First-principles data

When an O atom (bonded to 1 Ga and 2 Zn; 2.93 Å from the defect) at interstitial H (charge -1; as a hydroxyl; nearest metals Zn at 2.4 Å, Zn at 2.5 Å, Zn at 2.5 Å, Zn at 2.8 Å and Zn at 3.1 Å) in Ga-Zn-O in the amorphous phase (Ga:Zn at. ratio 1:5) is calculated with r2SCAN meta-GGA (remark: such values missed their lab check; a learned potential made the glass; it may ionize in a larger cell; metals trap two of the electrons, and in HSE06 such forms are almost never as stable as charge +1; the sign means little, as η is near 1), the ¹⁷O C_Q is 3.86 MHz and the electric field gradient asymmetry parameter is 0.97.
When an In atom (bonded to 6 O; 3.54 Å from the defect) at interstitial H (charge -1; as a hydroxyl; nearest metals In at 2.6 Å, In at 2.7 Å, In at 2.7 Å, In at 2.9 Å and In at 3.5 Å) in amorphous-phase In2O3 is calculated with r2SCAN meta-GGA (remark: such values missed their lab check, which had only other elements; a learned potential made the glass; it may ionize in a larger cell; metals trap two of the electrons, and in HSE06 such forms are almost never as stable as charge +1; includes a lasting rearrangement of the glass), the C_Q (e²qQ/h) of ¹¹⁵In is 97 MHz and the electric field gradient asymmetry parameter is 0.77.